With r2SCAN meta-GGA, we obtain for TiPtRu2 (No. 11) a Ru-site bond length averaged over the 12 nearest neighbours of 2.720 Å.
With HSE06 hybrid DFT, we obtain for YPdSi (No. 194) a formation energy from the elements of -1.07 eV/atom.
Calculations on MeCN (No. 14) (pressurized to 6 GPa) with r²SCAN+D3(BJ) yield an orientationally averaged effective hole mass (harmonic average) of 2.470 mₑ.
Calculations on zincblende magnesium selenide (-1.5% (001) biaxial strain) with r2SCAN meta-GGA yield a cell volume per atom of 25.9 Å3/atom.